H at the Σ3 (111)[1-10] symmetric tilt grain boundary in fcc Al, most stable site, one solute atom per 0.83 nm² | r2SCAN | closest H-Al separation at the solute atom 1.81 Å | H solute charge from Bader analysis -1.20 e | Voronoi atomic volume of segregated H 9.2 Å3